We ran r²SCAN-D4/SMD//B3LYP-D4 with no outer waters on [In(H$_2$O)$_6$]^3+ + C$_2$H$_3$N$_4$^- <=> [In(C$_2$H$_4$N$_4$)(OH)(H$_2$O)$_4$]^2+ + H$_2$O (aqueous) (ligand, in any protonation state: 3-amino-1,2,4-triazole) (remark: the same calculation in ωB97M-V/SMD missed its lab check; the method's mean absolute error on like measurements is 8.8 log units) and found that its log10 K$_{assoc}$ at T = 25 °C is 23.1. When a free-standing (100) nanofilm (thickness 1.75 nm) of cubic W in Im$\bar{3}$m, no. 229 (11 atomic layers thick, [011] transport direction, T = 300 K) is calculated with r2SCAN (remark: not checked against measurements), the ballistic-limit G/W (chemical potential shift Δμ = -0.2 eV) is 16.8 G₀/nm, the ballistic-limit G/W (chemical potential shift Δμ = -0.1 eV) is 15.1 G₀/nm, the ballistic-limit G/W (chemical potential shift Δμ = +0.1 eV) is 15.4 G₀/nm and the ballistic-limit G/W (chemical potential shift Δμ = +0.2 eV) is 15.3 G₀/nm. We ran PBE0-D3(BJ)//ωB97X-D3(BJ) on gaseous RhF2(NH2) (name: amidodifluororhodium) (remark: a ground state's spin is unsure) and found that its E(singlet) − E(triplet) is 0.10 eV. When GeH4 adsorbed on amorphous SiO$_2$ with 4.1 OH/nm² (1.45 nm² periodic slab model) is calculated with HSE06-D3(BJ)//r²SCAN+rVV10 (remark: not checked against measurements; one patch of a glass that a learned potential made; the reference surface relaxed to a lower form; the slab has a lower form), the molecular adsorption energy (negative if bound) is -0.41 eV. When interstitial Cl in beta-Ga2O3 in C2/m is calculated with r²SCAN with HSE06 band edges (remark: a lower state may be missing), the most positive stable charge is 1 e and the lower limit of the stable charge states is -1 e. When a free-standing (110) nanofilm (thickness 3.05 nm) of cubic Ag in Fm$\bar{3}$m, no. 225 (21 atomic layers thick, [001] transport direction, T = 300 K) is calculated with RPBE on rescaled r²SCAN geometries (remark: not checked against measurements), the ballistic electrical conductance per unit transverse length is 28.5 G₀/nm, the ballistic conductance per unit area is 0.706 ×10¹⁵ S/m², the Sharvin conductance per unit area relative to the bulk value is 0.858 and the σ/σ$_{bulk}$ (same constant τ) is 0.736. We ran r²SCAN+rVV10//rev-vdW-DF2 on the surface reaction Ta(HCl)(NH)Cl* → Ta(NH)Cl* + HCl* on the N termination of ε-phase TaN(10$\bar{1}$1) (remark: the same calculation in rev-vdW-DF2 missed its lab check; only an estimate, as no saddle converged; a reactant or product has no intact minimum) and found that its activation energy from the adsorbed reactant is 0.43 eV. We ran optB88-vdW//rev-vdW-DF2 on the reaction 2 Co(Me-amd)2(g) + SiH2Cl2(g) → Co2Si(s) + 2 HMe-amd(g) + 2 CH3NCNCH3(g) + C2H4(g) + 2 HCl(g) (HMe-amd: N,N'-dimethylacetamidine, Me-amd: N,N'-dimethylacetamidinate) (remark: this method missed its lab check, putting depositions too far uphill) and found that its ΔE$_{elec}$ of reaction is 1.33 eV, its reaction Gibbs energy at 200 °C with all gaseous species at partial pressures of 1 bar is -1.45 eV, its reaction Gibbs energy at 300 °C with all gaseous species at partial pressures of 1 bar is -1.99 eV and its reaction Gibbs energy at 400 °C with all gaseous species at partial pressures of 1 bar is -2.53 eV.